Calculated properties

At the HISS level, the (110) surface of Mo₂RhNi intermetallic [Pmmm] (slab thickness = 4.4 Å) (remark: doubtful: it includes the strain energy of another functional's geometry) shows a surface energy of 2.6 J/m².